Calculated properties

r2SCAN run on potassium titanium oxide K2Ti2O5 [C2/m, monoclinic], (0 1 0) face, 7.5 Å film finished: VBM depth below vacuum = 5.72 eV
r2SCAN+SOC run on YRhGa intermetallic [Pnma, orthorhombic], (0 1 0) face, 6.4 Å film finished: WF = 3.53 eV
AM05 run on Pt3In2 intermetallic [P63/mmc, hexagonal], Sn dopant on an In site (Sn_In) (site 1 of 3), 1 in 16 finished: density of states within about 0.4 eV of the Fermi energy = 0.228 states/eV per atom
BLYP run on orthorhombic SnSrO3 [Pnma, orthorhombic], Y dopant on a Sr site (Y_Sr), 1 in 8 (remark: doubtful: it includes the strain energy of another functional's geometry) finished: energy of substitution = -1.61 eV